DFT results

formula, system, method, remark, "dopant–vacancy pair binding energy, adjacent Nb vacancy, positive if attractive [eV]", migration barrier into a neighboring Nb vacancy [eV], "ΔQ relative to Nb self-diffusion (ΔEm − Eb, vacancy mechanism, Eb > 0 for attraction) [eV]"
substitutional Ti on the Nb site in amorphous NbN, arithmetic mean over sites, DFT (r2SCAN), not checked against measurements; a learned potential made the glass; sites were chosen for an easy hop of the host's atom, 0.01, 1.04, -0.39